{"formula": "amorphous multicomponent oxide with In, Ga and Zn cations in a mole ratio of 1:2:1", "case": "H atom (neighbours Zn at 1.69 Å (which has 4 O); nearest O at 2.30 and 2.34 Å) with the most spin in its sphere at interstitial H (charge 0; as H on metal; nearest metals Zn at 1.7 Å, Zn at 2.6 Å, Ga at 2.9 Å, Ga at 3.2 Å and Zn at 3.3 Å)", "xc": "LAK on r2SCAN geometries", "remark": "a learned potential made the glass; the structure isn't a minimum in HSE06; this form is never the stable one in HSE06", "net s spin on the atom (in its PAW sphere) [electrons]": 0.246}
{"formula": "clean (100)-oriented TiN surface", "case": "C atom (bonded to O and Co) of intact adsorbed CoCp(CO)2, surface coverage 0.86 nm⁻²", "xc": "PBEsol ΔSCF on r2SCAN+rVV10 geometries", "remark": "not checked against measurements; partly dissociated, with a bond stretched by over 18%", "core-level C 1s binding-energy shift (relative to C bonded to O and Co in gaseous CoCp(CO)2, after adding the adsorbate-free surface's work function) [eV]": -3.83}
{"formula": "perovskite-structured SmScO3", "case": "Pnma, stress-free, axes apc ≤ bpc ≤ cpc", "xc": "DFT (LDA)", "remark": "not checked against measurements", "mean bond angle at the anions that join octahedra [degrees]": 143.2, "largest deviation of a cell angle from 90° [degrees]": 2.7}
{"formula": "H/Ir(111) with 11.8 H atoms nm⁻² adsorbed on the originally clean surface", "case": "0.76 nm² surface cell", "xc": "r2SCAN+rVV10", "remark": "from a provisional projection", "mean ICOHP of the intact back bonds to Ir before the modification (surface Ir bonded to 1 H of the added atoms) [eV]": -1.53, "mean ICOHP of the intact back bonds to Ir after the modification (surface Ir bonded to 1 H of the added atoms) [eV]": -1.46}
{"formula": "AlCu", "sg": "No. 12", "case": "missing Al atom (VAl), beta = 125°", "xc": "DFT (r2SCAN)", "remark": "not checked against measurements; its lowest form is Cu vacancy plus Cu on Al's site; the path runs obliquely to this direction", "migration volume (along c) [Å³]": 4.9, "Vineyard attempt frequency (along c) [THz]": 7.6, "magnitude of the saddle's imaginary frequency (along c) [THz]": 3.6}
{"formula": "zinc-blende GaP", "sg": "F-43m", "case": "Au on Ga's site, net spin 2 μB at charge 0 and 1 μB at charge -1", "xc": "DD-r2SCAN", "remark": "the spin is unsure; such barriers missed their lab check, and real ones can be far lower", "Marcus capture barrier (hole capture at charge -1) [eV]": 0.43}
{"formula": "the reaction SiHBr2* → SiHBr* + Br* on Si/Ti-terminated C54-TiSi2(131) (axes a < b < c)", "xc": "optB88-vdW//rev-vdW-DF2", "remark": "the same calculation in rev-vdW-DF2 missed its lab check", "activation barrier from the adsorbed reactant [eV]": 0.03}
{"formula": "amorphous HfO2 with 6.7 OH per nm²", "case": "reaction O-H* + Hf(MeCp)2Me2 → O-Hf(MeCp)2Me* + CH4 (Hf(MeCp)2Me2 = dimethylbis(methylcyclopentadienyl)hafnium) at a full inhibitor layer of bis(dimethylamino)dimethylsilane (bound by SiMe2(NMe2)2 + H* → SiC4H12N* + C2H7N; 1.7 per nm²), less one molecule per cell,, 1.19 nm² cell", "xc": "r2SCAN+rVV10", "remark": "not checked against measurements; one patch of a glass that a learned potential made", "transition-state energy (relative to the separated reactants) [eV]": -0.27, "activation barrier (from the adsorbed state) [eV]": 1.04, "shift of the transition-state energy by the inhibitor (inhibited less uninhibited surface, each at its best site) [eV]": 0.24, "reaction energy (from the separated reactants to the adsorbed products) [eV]": -2.27, "reaction energy (from the separated reactants to the separated products) [eV]": -1.99}
{"formula": "decomposition SiH3Cl* → SiH3* + Cl* over Si-terminated PtSi(011), indexed with b < a < c", "xc": "rev-vdW-DF2", "remark": "this method missed its lab check", "activation barrier from the adsorbed reactant [eV]": 0.43, "energy of the transition state relative to the gas-phase reactant [eV]": 0.12}
{"formula": "bare W(110) slab", "case": "MoCl5 adsorbed on a full inhibitor layer of trimethoxy(phenyl)silane (bound by SiPh(OMe)3 → SiC9H13O3* + ½ H2; 1.3 per nm²), surface cell area 1.48 nm², p = 10 Pa", "xc": "transition-state theory on optB88-vdW//r2SCAN+rVV10", "remark": "not checked against measurements; with estimated vibrations", "log10 of the equilibrium fractional coverage by the intact molecule, ignoring reactions (400 °C)": 0.0}
{"formula": "gaseous Mo(CO)4(PH3)", "case": "name: tetracarbonyl(phosphine)molybdenum", "xc": "r2SCAN-D4//ωB97X-D3(BJ)", "remark": "not checked against measurements", "vertical ionization energy [eV]": 8.05, "adiabatic ionization energy [eV]": 7.86, "vertical electron affinity [eV]": 1.47, "adiabatic electron affinity [eV]": 1.73, "anion vertical detachment energy [eV]": 1.93}
{"formula": "Ni-doped polar orthorhombic HfO2 (Pca2₁) with Ni on 3.12% of cation sites and charge-compensating vacancies on 1.56% of O sites", "case": "zero external stress, one Hf31NiO63 SQS supercell, one domain, index 1 for the long axis and 3 for the polar axis, pointing along P relative to fluorite", "xc": "DFT (r2SCAN)", "remark": "not checked against measurements", "elastic constant C11 [GPa]": 365, "elastic constant C22 [GPa]": 398, "elastic constant C33 [GPa]": 400, "elastic constant C23 [GPa]": 130, "elastic constant C13 [GPa]": 108, "elastic constant C12 [GPa]": 139}
{"formula": "transition state in the aqueous oxidation of the Si-H bond of SiH(SiH3)2-H (a cluster model of silicon) by H2SO5", "case": "3 further explicit waters, etchant at 1 mol/L, its parts already together, one-step oxidation; at this point: Si-O forms, H-O forms, Si-H breaks, O-O breaks and H transfer", "xc": "ωB97M-V/SMD//B3LYP-D4", "remark": "probably too high, as this functional overestimates saddles with a long O-O bond", "Si-H Wiberg bond order (bond to the leaving group)": 0.64, "intrinsic atomic orbital charge on the central Si [e]": 0.25, "intrinsic atomic orbital charge on the leaving H [e]": -0.01, "Si-O Wiberg bond order (forming bond)": 0.11}
{"formula": "all-amorphous Al2O3-on-InGaZnO4 stack", "case": "In atom (bonded to 4 O at 2.08 to 2.29 Å and 1 In at 3.00 Å; 2.0 Å from the defect's centre; 6.0 Å into the amorphous InGaZnO4 from the interface) at an O vacancy (charge 0; 6.4 Å into the amorphous InGaZnO4 from the interface) in a stack", "xc": "PBEsol ΔSCF on HSE06 geometries", "remark": "atoms' shifts narrowly missed their lab check; one small model of the interface", "core-level In 3d binding-energy shift (relative to the same atom without the defect) [eV]": -0.24, "initial-state part of the In 3d shift (relative to the same atom without the defect) [eV]": 0.33, "final-state (screening) part of the In 3d shift (relative to the same atom without the defect) [eV]": -0.57}
{"formula": "gaseous IrCl2(OH)", "case": "name: dichloro(hydroxo)iridium", "xc": "ωB97M-V//ωB97X-D3(BJ)", "remark": "a ground state's spin is unsure", "change in the cation's energy on relaxing from the neutral's geometry [eV]": -0.20, "change in the anion's energy on relaxing from the neutral's geometry [eV]": -0.93}
{"formula": "(Ca, Ta)-codoped w-GaN with Ca on 33.3% and Ta on 16.7% of cation sites", "case": "stress-free, Ga24Ca16Ta8N48 SQS supercell, one configuration", "xc": "r2SCAN+rVV10", "effective coordination number of N": 3.1, "mean bond length of N [Å]": 1.991}
{"formula": "amorphous SiO2 with 4.1 OH per nm²", "case": "reaction O-[C5H13O2Si]* + Hf(MeCp)2Me(OMe) → O-Hf(MeCp)2(OMe)* + [C5H13O2Si]Me (Hf(MeCp)2Me(OMe) = methoxo(methyl)bis(methylcyclopentadienyl)hafnium) at a full inhibitor layer of trimethoxy(propyl)silane (bound by Si(nPr)(OMe)3 + H* → SiC5H13O2* + CH4O; 2.8 per nm²), 1.45 nm² cell", "xc": "rev-vdW-DF2//r2SCAN+rVV10", "remark": "not checked against measurements; from a constrained structure, not a true saddle; one patch of a glass that a learned potential made; the slab has a lower form", "transition-state energy (relative to the separated reactants) [eV]": 3.35, "activation barrier (from the adsorbed state) [eV]": 4.01}
{"formula": "Sc-Mo co-doped m-ZrO2 (P21/c), 6.25 cat% Sc and 3.12 cat% Mo", "case": "stress-free, Zr29Sc2MoO64 SQS supercell, one configuration", "xc": "DFT (PBEsol)", "mean static permittivity (at fixed strain)": 21.3, "lowest principal static permittivity (at fixed strain)": 17.2, "middle principal static permittivity (at fixed strain)": 22.2, "highest principal static permittivity (at fixed strain)": 24.5}
{"formula": "gaseous Si(nPr)F2⁺", "case": "singlet, cation of: difluoro(propyl)silicon", "xc": "ωB97X-D3(BJ)", "Si-C distance (center to ligand) [Å]": 1.813, "Si-F distance (center to ligand) [Å]": 1.552, "smallest C-Si-F angle [degrees]": 122, "largest C-Si-F angle [degrees]": 124, "F-Si-F angle [degrees]": 113}
{"formula": "gaseous Mo(PF3)2⁺", "case": "sextet, cation of: bis(trifluorophosphine)molybdenum", "xc": "ωB97M-V//ωB97X-D3(BJ)", "remark": "a ground state's spin is unsure", "electronic energy of the quartet relative to the sextet [eV]": 0.12}
{"formula": "amorphous Ga-Zn oxide (Ga:Zn = 1:5)", "case": "O atom (neighbours Zn at 1.92 Å (which has 4 O), Zn at 1.93 Å (3 O), Zn at 2.00 Å (4 O), Zn at 2.03 Å (3 O); 2.46 Å from the defect) at an O vacancy holding one H (charge +1; as H on metal; the missing O was bonded to 4 Zn; nearest metals Zn at 1.7 Å, Zn at 2.1 Å, Zn at 2.7 Å, Zn at 2.7 Å and Ga at 3.2 Å)", "xc": "DFT (r2SCAN)", "remark": "such values missed their lab check; a learned potential made the glass", "quadrupole coupling C_Q of ¹⁷O [MHz]": -2.00, "field-gradient asymmetry η": 0.47}
{"formula": "atomic Cl adsorbed on Ni-terminated δ-Ni2Si(100) (axes b < a < c)", "xc": "detailed balance with unit sticking on RPBE//rev-vdW-DF2", "remark": "the same calculation in rev-vdW-DF2 missed its lab check on binding energies", "log10 of the desorption rate constant in s⁻¹ (200 °C)": -18.0, "log10 of the desorption rate constant in s⁻¹ (300 °C)": -12.4, "log10 of the desorption rate constant in s⁻¹ (400 °C)": -8.4}
{"formula": "the aqueous oxidation of the Si-H bond of Si(SiH3)3-H (a cluster model of silicon) by H2O2", "case": "3 further explicit waters, etchant at 1 mol/L, multistep oxidation", "xc": "ωB97M-V/C-PCM//B3LYP-D4", "remark": "this method missed its lab check", "Gibbs energy barrier at 25 °C (largest rise from the reactants or any minimum reached first) [kJ/mol]": 154.8, "log10 of the Eyring rate per bond in s⁻¹ (25 °C, 1 mol/L of etchant)": -14.3}
{"formula": "oxidation of the Si–Si bond in the silicon cluster model SiH2(OH)–SiH(SiH3)2 by aqueous peracetic acid", "case": "stepwise oxidation mechanism, 3 additional explicit waters, etchant concentration 1 mol/L", "xc": "ωB97M-V/C-PCM//B3LYP-D4", "remark": "this method missed its lab check; the change with temperature is unreliable", "log10 of the Eyring rate per bond in s⁻¹ (80 °C, 1 mol/L of etchant)": -1.8}
{"formula": "isolated neutral Lu–Os diatomic system", "case": "lowest electronic state found, relative to the separated-atom limit", "xc": "scalar-relativistic MP2", "remark": "not checked against measurements", "interaction energy (0.8 Å apart) [eV]": 767.3, "interaction energy (0.9 Å apart) [eV]": 441.0, "interaction energy (1 Å apart) [eV]": 257.8}
{"formula": "gas-phase negative ion formation via e⁻ + CH3I → CH2I + H⁻", "xc": "B2GP-PLYP-D3(BJ)//ωB97X-D3(BJ)", "remark": "not checked against measurements", "thermochemical threshold energy at 0 K [eV]": 3.70}
{"formula": "5-layer stack of GaS in AbbA BccB CaaC AbbA BccB stacking", "case": "stacking sequence read from the bottom up, capital letters denote anions", "xc": "HSE06 on r2SCAN+rVV10 geometries", "remark": "not checked against measurements", "conduction band minimum relative to the vacuum above (at M) [eV]": -3.745, "share of the conduction band minimum on layer 1 from the bottom [%]": 9, "share of the conduction band minimum on layer 2 from the bottom [%]": 28, "share of the conduction band minimum on layer 3 from the bottom [%]": 34, "share of the conduction band minimum on layer 4 from the bottom [%]": 22, "share of the conduction band minimum on layer 5 from the bottom [%]": 7}
{"formula": "the reaction 2 Co(iPr-dad)2(g) + 9 Al(CH3)3(g) + 49/6 H2(g) → Co2Al9(s) + 76/9 CH3CHCH2(g) + 8 HCN(g) + 77/3 CH4(g)", "case": "iPr-dad: 1,4-diisopropyl-1,4-diazabutadiene", "xc": "r2SCAN+rVV10//rev-vdW-DF2", "remark": "this method missed its lab check, putting depositions too far uphill", "electronic reaction energy [eV]": -3.00, "reaction free energy with each gas at 1 bar (200 °C) [eV]": -17.39, "reaction free energy with each gas at 1 bar (300 °C) [eV]": -20.37, "reaction free energy with each gas at 1 bar (400 °C) [eV]": -23.26}
{"formula": "clean α-Al2O3(0001)", "case": "C atom (bonded to 2 H and 2 C; one of 2 alike) of intact adsorbed Ru(EtCp)2, surface coverage 0.73 nm⁻²", "xc": "r2SCAN on r2SCAN+rVV10 geometries", "Bader charge of C (ground state) [e]": 0.05, "Bader charge of C (with the core hole, counting its charge) [e]": -1.09, "adsorbate's gain of Bader electrons with the core hole (which overstates the charge transfer)": 0.10, "range of the initial-state C 1s shifts over the like atoms (highest less lowest) [eV]": 0.21}
{"formula": "vacuum-separated ZrO2 (001) slab containing 6 cation planes and constructed from the tetragonal structure (space group P42/nmc)", "case": "Miller indices referred to a 3.6 × 3.6 × 5.2 Å cell, NH substituted for O, 1 per 26 Å² surface cell on each side", "xc": "r2SCAN+rVV10", "remark": "the same calculation in HSE06 missed its lab check; sensitive to the arrangement of H; the k-mesh can miss a band edge", "ionisation energy (from the bulk band edge, mean of both faces) [eV]": 7.13}
{"formula": "unmodified molybdenum (110)", "case": "ordered monolayer of the phosphonic acid C4H11O3P (R-PO(OH)2 → RPO3* + H2, R = butyl), 1-molecule cell, 3.58 molecules/nm²", "xc": "r2SCAN+rVV10 on rev-vdW-DF2 geometries", "remark": "not checked against measurements", "reaction energy per molecule (from the uncoated surface and the gas, negative if favourable) [eV]": -3.80, "work function of the uncoated surface [eV]": 4.76}
{"formula": "NH3-mediated Si–O bond scission in the SiO2 model cluster Si(OSiH3)2F-OSiH3 in water", "case": "3 extra explicit H2O, [etchant] = 1 M, associative pathway", "xc": "ωB97M-V/SMD//B3LYP-D4", "remark": "this method missed its lab check; the vibrations don't confirm a saddle", "Gibbs energy of the fourth transition state relative to the separated reactants (Si-O breaks, 25 °C) [kJ/mol]": 69.7}